Computed values

Calculations on NaCa4LaN2 (R-3m) with r2SCAN+rVV10 yield a calculated E_gap of 0.0 eV.
With r2SCAN+rVV10, we obtain for Cs2ScGaI6 (R-3) a calculated E_gap of 2.2 eV.
With r2SCAN meta-GGA, we obtain for TcIrSi2 (Fm-3m) a calculated E_gap of 0.0 eV.
With HSE06 hybrid DFT, we obtain for Na2BeI4 (P21) a calculated E_gap of 4.6 eV.
With r2SCAN+rVV10, we obtain for PbBe2(PO4)2 (P21/c) a calculated E_gap of 5.2 eV.
Calculations on lithium phosphinate (C2/m) with HSE06 hybrid DFT yield a calculated E_gap of 6.8 eV.
Calculations on Pb2CdWO6 (R3) with r2SCAN meta-GGA yield a calculated E_gap of 3.0 eV.
Calculations on RbCuMgSe2 (I-4m2) with HSE06 hybrid DFT yield a calculated E_gap of 2.5 eV.
Calculations on CsCaBr3 (P63/mmc) with HSE06 hybrid DFT yield a calculated E_gap of 5.5 eV.
Calculations on BaSrNI (R-3m) with DD-r2SCANH with spin-orbit coupling yield a calculated E_gap of 2.5 eV.
With HSE06 hybrid DFT, we obtain for KTlCu2O2 (Imm2) a calculated E_gap of 1.8 eV.
With DD-RSH-CAM with spin-orbit coupling, we obtain for plumbous bromide (Fm-3m) a calculated E_gap of 3.5 eV. As measured, PbBr2 (Pnma) has a band gap of 4.23 eV (from exciton spectrum).
Calculations on ThTe2I2 (C2/m) with HSE06 hybrid DFT yield a calculated E_gap of 1.2 eV.
Calculations on SrPtN (P42/mmc) with r2SCAN meta-GGA yield a calculated E_gap of 0.0 eV.
Calculations on β-tin difluoride with DD-r2SCANH with spin-orbit coupling yield a calculated E_gap of 5.5 eV.
With HSE06 hybrid DFT, we obtain for La2Ti3O9 (P-3c1) a calculated E_gap of 3.6 eV.